crystal, case, theory, remark, result
the reaction MoO(NH)(OH)* → MoO(OH)N* + H* on Mo/N-terminated β-Mo2N(001), -, r2SCAN+rVV10//rev-vdW-DF2, the same calculation in rev-vdW-DF2 missed its lab check, energy barrier for the surface reaction from the adsorbed initial state 0.94 eV
Si(110) with a monolayer of H (one on each outermost Si atom), "etch step (*Si)(*SiH)2Si(OH) + H2O(g) + NH3(g) → (*Si)(*SiH)Si(OH)2 + *SiH2 + NH3(g) (H2O breaking the Si-Si chain bond, with NH3 as the proton's relay), periodic slab with a lateral area of 1.25 nm²", HSE06-D3(BJ)//r2SCAN+rVV10, r2SCAN+rVV10 missed its lab check on barriers, "activation energy from the adsorbed state 2.45 eV; TS energy relative to isolated reactants 1.53 eV; Ea,rev (from adsorbed products) 1.71 eV"